First-principles data

| formula | case | functional | remark | a_iso(¹¹⁵In) [MHz] | weakest principal hyperfine coupling to the indium-115 nucleus [MHz] | principal hyperfine parameter A_ii of ¹¹⁵In (second largest in magnitude) [MHz] | ¹¹⁵In hyperfine interaction along the principal axis of strongest coupling [MHz] |
|---|---|---|---|---|---|---|---|
| amorphous InGaZnO_x (In/Ga/Zn molar ratio 4/1/1) | In atom (neighbours O at 2.10, 2.11, 2.15 and 2.19 Å; nearest metal In at 3.26 Å; 2.07 Å from the defect) with the most spin in its sphere at an O vacancy with one H 2.9 Å away (charge 0; as H on metal; the missing O was bonded to 3 In and 1 Zn; the metals nearest to the vacant site are In at 2.1 Å, In at 2.2 Å, Zn at 2.3 Å, In at 2.3 Å and In at 3.6 Å) | LAK on r²SCAN geometries | not checked against measurements; a learned potential made the glass; it may ionize in a larger cell; the isotropic part lacks core polarization; this form is never the stable one in HSE06 | 2959 | 2902 | 2906 | 3071 |
| non-crystalline InGaZnO₄ formed by cooling at 3 kelvin per picosecond | In atom (neighbours O at 2.12, 2.17, 2.20, 2.22, 2.23 and 2.29 Å; nearest metal Ga at 3.03 Å; 4.52 Å from the defect) at an O vacancy with one H 2.8 Å away (charge 0; as H on metal; the missing O was bonded to 1 Ga and 3 Zn; the metals nearest to the vacant site are Zn at 1.9 Å, In at 2.2 Å, Zn at 2.6 Å, Zn at 2.7 Å and Zn at 3.1 Å) | HSE06 on r²SCAN geometries | not checked against measurements; a learned potential made the glass; it may ionize in a larger cell; this method's Ga and In couplings were 30 to 70% too small in two measured radicals; the isotropic part lacks core polarization; this form is never the stable one in HSE06 | 113 | 112 | 113 | 114 |